Crystal & Symmetry & Method & m$_{e}$* [m_0] \\
\hline
SrYAgTeSe$_{2}$ & #63 & r2SCAN+rVV10 & 0.76 \\